DFT results

r2SCAN+rVV10 run on rhombohedral Zr2CBi2 in No. 166 finished: DOS at the Fermi level (SOC included) = 0.30 per eV per atom
r2SCAN+rVV10 run on monoclinic RhBi2 in No. 12 finished: DOS at the Fermi level (SOC included) = 0.57 per eV per atom
r2SCAN+rVV10 run on Ba3Ta2S7 in Cmmm finished: DOS at the Fermi level (SOC included) = 0.26 per eV per atom
r2SCAN+rVV10 run on monoclinic PtCrTe4 in No. 10 finished: DOS at the Fermi level (SOC included) = 0.25 per eV per atom
r2SCAN+rVV10 run on rhombohedral germanium antimonide in No. 166 finished: DOS at the Fermi level (SOC included) = 0.09 per eV per atom